We ran GGA-PBE on FeCo₃S₈ [R-3, No. 148] ((0001) biaxial strain, ε = +1%) and found that its unit cell dimension a is 7.820 Å, its lattice parameter c is 9.426 Å, its ρ is 4.881 g/cm³, its mean nearest-neighbour (NN) spacing is 2.216 Å, its shortest S–neighbor distance in the first coordination shell is 2.126 Å and its distance from S to its farthest first-shell neighbor is 2.318 Å.
We ran GGA-PBEsol on Pd₂NiPtGe₄ [Pm, No. 6] ((001) biaxial strain, ε = -0.8%) and found that its unit cell dimension a is 5.564 Å, its cell parameter along the b axis is 3.556 Å, its lattice parameter c is 6.134 Å, its ρ is 10.36 g/cm³, its mean nearest-neighbour (NN) spacing is 2.433 Å and its shortest Pt–neighbor distance in the first coordination shell is 2.519 Å.
We ran DFT-LDA on BiSb [Fm-3m] (remark: doubtful) and found that its electronic DOS in a window of about ±0.2 eV centered on the Fermi energy is 0.185 states/eV per atom and its mean Fermi speed is 6.945 10⁵ m/s.
We ran GGA-PBEsol on Ta₅Pt₃Si₈ [Pm, No. 6] ((001) biaxial strain, ε = +1.5%) and found that its mean atomic volume is 15.1 Å³ per atom.
We ran SevenNet-0 (machine-learned potential) on RbYCuN₂ [P-4m2, No. 115] and found that its ΔEf is -0.26 eV atom⁻¹.
We ran SevenNet-l3i5 (machine-learned potential) on CoZnOTe [R3m, No. 160] ((0001) biaxial strain, ε = -0.5%) and found that its E(ε) − E(0) is 0.331 meV per atom and its direction-averaged in-plane stress σip (positive for tension) is -0.655 GPa.
We ran r2SCAN meta-GGA on CdMnSe₂ [P-3m1, No. 164] (remark: not the ground state) and found that its mean atomic volume is 21.8 Å³ per atom.
We ran r2SCAN meta-GGA on La2AgInSb4 [P-4m2] (at 1.5 GPa) and found that its relative volume change is -2.618 %.